Calculated properties

* ZrAl2Si in I4/mmm: r²SCAN lattice constant a 3.843 Å, lattice constant c 9.008 Å
* RuAl2 in I4/mmm, Hg_Al center, 1 out of 18: r²SCAN lattice constant a 3.130 Å, lattice constant c 8.561 Å, mean distance from the doped site to its 14 nearest neighbours 2.854 Å, change in volume per atom 1.895 %
* MnBiVO5 in P1, Ti_V center, 1 out of 4: HSE06 lattice constant a 5.327 Å, lattice constant b 7.051 Å, lattice constant c 7.055 Å, mean distance from the doped site to its 4 nearest neighbours 1.810 Å, change in volume per atom -0.035 %
* Sc6ZnTe2 in P-62m, Y_Sc center (12-fold site), 1 out of 18: r²SCAN lattice constant a 7.808 Å, lattice constant c 3.852 Å, mean distance from the doped site to its 12 nearest neighbours 3.226 Å, change in volume per atom 1.468 %